When the gas-phase reaction WF6(OMe2) → WF6 + Me2O is calculated with r2SCAN-D4//PBE0-D3(BJ) (remark: this method missed its lab check; a ligand is only loosely held), the bond dissociation enthalpy at 298 K is 8.5 kJ mol⁻¹.

When the gas-phase reaction HfCl3Br → HfCl2Br + Cl is calculated with ωB97M(2)//PBE0-D3(BJ) (remark: not checked against measurements), the bond dissociation enthalpy at 298 K is 502.4 kJ mol⁻¹.

We ran CCSD(T)//PBE0-D3(BJ) on the gas-phase reaction ReBr2 → ReBr + Br (remark: a ground state's spin is unsure) and found that its bond dissociation enthalpy at 298 K is 399.9 kJ mol⁻¹.

We ran CCSD(T)//PBE0-D3(BJ) on the gas-phase reaction SH → S + H (remark: not checked against measurements) and found that its bond dissociation enthalpy at 298 K is 348.8 kJ mol⁻¹.

When the gas-phase reaction Ir(hfac)(CO)2 → Ir(hfac)(CO) + CO (hfac: hexafluoroacetylacetonato) is calculated with ωB97M(2)//PBE0-D3(BJ) (remark: not checked against measurements), the bond dissociation enthalpy at 298 K is 293.8 kJ mol⁻¹.

When the gas-phase reaction YCl3(NH3) → YCl3 + NH3 is calculated with CCSD(T)//PBE0-D3(BJ) (remark: not checked against measurements), the bond dissociation enthalpy at 298 K is 145.1 kJ mol⁻¹.

We ran PBE0-D3(BJ) on the gas-phase reaction GaF3(NMe3) → GaF3 + NMe3 (remark: this method missed its lab check) and found that its bond dissociation enthalpy at 298 K is 175.1 kJ mol⁻¹ and its ΔrS(298 K, 1 bar) is 163 J/(mol K).

When the gas-phase reaction SeHF → SeH + F is calculated with ωB97M(2)//PBE0-D3(BJ), the bond dissociation enthalpy at 298 K is 322.4 kJ mol⁻¹.

We ran ωB97M(2)//PBE0-D3(BJ) on the gas-phase reaction Ge(OEt)2 → Ge(OEt) + OEt (remark: not checked against measurements) and found that its bond dissociation enthalpy at 298 K is 393.0 kJ mol⁻¹.

We ran PBE0-D3(BJ) on the gas-phase reaction V(NiPr2)4 → V(NiPr2)3 + NiPr2 (remark: not checked against measurements) and found that its bond dissociation enthalpy at 298 K is 189.8 kJ mol⁻¹ and its ΔrS(298 K, 1 bar) is 249 J/(mol K).

When the gas-phase reaction CoH(CO)4 → CoH(CO)3 + CO is calculated with CCSD(T)//PBE0-D3(BJ) (remark: a large T1 diagnostic), the bond dissociation enthalpy at 298 K is 159.7 kJ mol⁻¹.

We ran CCSD(T)//PBE0-D3(BJ) on the gas-phase reaction Ta(NEt)(OMe)3 → Ta(NEt)(OMe)2 + OMe (remark: not checked against measurements) and found that its bond dissociation enthalpy at 298 K is 475.6 kJ mol⁻¹.